Compound  System  Method  Remark  Result
one Sr atom on free-standing monolayer 1H-MoTe2 with one Te vacancy in the upper face  at the transition state for passing through  r2SCAN+rVV10  -  sheet distortion energy (E_dist) 4.90 eV
unpassivated diamond (100) 2×1 with symmetric dimers  surface C atom (bonded to 3 C, and to S of the adsorbate; 0.1 Å above the adsorbate-free surface's top heavy atom) beside reacted EtSH (split into C2H5S (on C) and H (on C)), at a coverage of 0.99/nm²  PBEsol ΔSCF on r2SCAN+rVV10 geometries  its lab check passed, but had no case like this; other products may be lower  BE(C 1s) relative to E_vac of the surface prior to adsorption (single-line experimental calibration) 291.16 eV; ΔBE(C 1s) vs. the substrate peak 0.10 eV
reaction SiH2Cl2* → SiH2Cl* + Cl* on Ni-terminated δ-Ni2Si(100) (axes b < a < c) precovered with 5.7 Cl per nm²  periodic surface cell of 1.05 square nanometres  rev-vdW-DF2  the barrier may be too high, as the path starts above the reactants' lowest state  breaking Si-Cl bond distance at the TS 2.58 Å; transition-state imaginary-mode wavenumber with immobile slab atoms, sign dropped 60 cm^-1; net charge on the adsorbate at the saddle point (Bader partitioning) -0.19 e; ZPE difference between transition state and initial state -0.01 eV
β-Ga2O3:Se (C2/m) with [Se] = 1.6×10²¹ cm⁻³ (4.17% of the Ga sites)  dopants: neutral and periodic, site neighbors: 4 O, lattice: undoped r2SCAN, site symmetry: m, SOC: off  TASK on r2SCAN geometries  not checked against measurements; another form is close in energy, and other methods may prefer it  change in VBM energy due to doping, with the host atom cores as reference 0.008 eV; fraction of spectral weight preserved at the valence band edge 90 %; percentage contribution of selenium to the valence band maximum (VBM) 0.2 %; spin splitting at the top of the valence band (E_minority − E_majority) 0.018 eV; energy shift of the bottom of the conduction band on doping, with the cores of the host atoms lined up 0.252 eV; unfolded spectral weight of the conduction band minimum 86 %